Computed values

At the HSE06 (partly with r2SCAN force constants) + T-matrix and Boltzmann transport level, a vacancy on O's site in ZnInGaO₄ (IGZO) in R3m (1 × 10²⁰ cm⁻³ defects of charge +2 on oxygen sites surrounded by 3 Ga and 1 Zn, ordered structural model, at 300 K within the RTA, phonon scattering by carriers ignored) (remark: the same calculation in r2SCAN missed its lab check on dopants that give free carriers; the defect's scattering is probably a little low; the change in the bonds probably reaches beyond the atoms calculated; the real, disordered material conducts heat much less well; a lower structure may have been missed; this charge state may not be the stable one) shows a phonon MFP Λ at κ_cum/κ_L = 50% of 200 nm.